TaGe2 (P6222), dilute Ru solute by r²SCAN -> enthalpy of solution of Ru substituting for Ta 0.42 eV, enthalpy of solution of Ru substituting for Ta at the solubility limit 1.23 eV, misfit volume of substitutional ruthenium on the tantalum sublattice -3.7 Å3, binding energy between a vacancy and substitutional ruthenium on the tantalum site 0.47 eV